formula & symmetry & case & method & mean surface energy [J/m²] & mean tensile surface stress averaged over directions [N/m] \\
\hline
FeSnRuO6 & P42nm & (001) surface, ending in half a plane of SnO2 over FeO2 and, on the other side, ending in half a plane of SnO2 over RuO2 & r²SCAN & 1.87 & 1.4 \\
Ca4AsNSe(103) & I4mm & terminated by a half layer of Ca over Se and, on the other side, terminated by a half layer of Ca over As & r²SCAN & 0.92 & -0.1 \\